formula, space group, method, result
monoclinic RhTeCl, #12, HSE06, calculated single-layer band gap 2.30 eV
monoclinic Sn2O3, #12, HSE06, calculated single-layer band gap 2.86 eV
triclinic KHSe3, #2, HSE06, calculated single-layer band gap 2.36 eV
orthorhombic Ag2Ti2P2S11, #62, HSE06, calculated single-layer band gap 1.68 eV
ZrWMoO8, P3m1, HSE06, calculated single-layer band gap 4.89 eV
orthorhombic Ba3Hf2Se7, #65, HSE06, calculated single-layer band gap 1.05 eV
trigonal Pt3GeBi5, #157, r2SCAN+rVV10, calculated single-layer band gap 0.00 eV
UIBrF, R3m, HSE06, calculated single-layer band gap 2.26 eV
monoclinic MgGeI4, #12, HSE06, calculated single-layer band gap 3.17 eV
monoclinic MnPtSe4, #12, HSE06, calculated single-layer band gap 0.84 eV
monoclinic RhSe4, #14, r2SCAN+rVV10, calculated single-layer band gap 0.00 eV
orthorhombic P, #53, r2SCAN+rVV10, calculated single-layer band gap 1.03 eV
monoclinic Ca2HgBr6, #12, HSE06, calculated single-layer band gap 3.52 eV
BaSn2As2, R-3m, r2SCAN+rVV10, "calculated single-layer band gap 1.01 eV; calculated Eg,dir (monolayer) 1.13 eV; calculated monolayer band gap with spin-orbit coupling 0.98 eV"
monoclinic LuPS4, #14, r2SCAN+rVV10, calculated single-layer band gap 2.67 eV
monoclinic HfTeSe4, #10, HSE06, calculated single-layer band gap 1.50 eV
monoclinic YSbSe3, #11, HSE06, calculated single-layer band gap 1.46 eV
monoclinic CaGeI4, #12, HSE06, calculated single-layer band gap 3.27 eV
CH3O3PSn, P21/c, HSE06, calculated single-layer band gap 4.94 eV
SrSbSe2F, P4/nmm, r2SCAN+rVV10, calculated single-layer band gap 0.12 eV; calculated monolayer band gap with spin-orbit coupling 0.00 eV
monoclinic Ni2TiTe3, #11, r2SCAN+rVV10, calculated single-layer band gap 0.00 eV
monoclinic Fe2RhSe4, #12, r2SCAN+rVV10, calculated single-layer band gap 0.00 eV
orthorhombic SiP2, #55, r2SCAN+rVV10, calculated single-layer band gap 1.74 eV
monoclinic Co2ClF3, #12, r2SCAN+U+rVV10, "calculated single-layer band gap 3.59 eV; calculated Eg,dir (monolayer) 3.62 eV"